Computed values

| Formula | Symmetry | System | Theory | Remark | Result |
|---|---|---|---|---|---|
| PtAu3 | Pmmm | (110) surface, 9.3 Å film | PET-OMat-S (machine-learned potential) | - | specific surface energy 0.88 J/m² |
| TaCrGe | P-62m | - | PBEsol | - | heat of formation -0.28 eV/atom |
| MgNiIn(010) | Pnma | 10.7 Å slab | HSE03 | doubtful: it includes the strain energy of another functional's geometry | specific surface energy 0.98 J/m² |
| Ti4Mo | P2_1/m | - | PBEsol | - | average volume per atom 16.1 Å3/atom |
| YRu4P2 | P42/mnm | - | PBEsol | - | lowest ω_opt(Γ) (< 0 if imaginary) 73.98 cm-1 |
| ZrCuAgSi2 | F222 | - | PET-OMAD-S (machine-learned potential) | - | enthalpy of mixing ΔH_mix from the I4/mmm end members ZrCu2Si2 and ZrAg2Si2 31.49 meV/atom |
| BaRh2Sb(10-10) | R-3m | 5.2 Å slab | r2SCAN+rVV10 | - | specific surface energy 1.02 J/m² |
| NiAg2Cu4(11-20) | R3m | 5.3 Å slab | r²SCAN | - | E_vac − EF 4.29 eV |
| Ta2Sn3Se10 | P-3m1 | neutral interstitial lithium, pure-element reservoirs, 45-atom supercell | LDA | doubtful: it includes the strain energy of another functional's geometry | ΔEf -1.74 eV |
| WPt9In2 | P4/mmm | - | PBEsol | - | elastic constant C33 323.4 GPa; elastic constant C44 101.2 GPa; Poisson's ratio (Voigt–Reuss–Hill average) 0.341 |
| Zr2IrP | P21/m | (010) surface, 3.8 Å film | LDA | - | computed VBM–CBM gap 0.00 eV |
| In2Ga4As5Sb | Pm | neutral As-on-Ga antisite (site 2 of 4), 24-atom cell | HSE06 | - | computed electronic gap between occupied and empty levels 0.000 eV |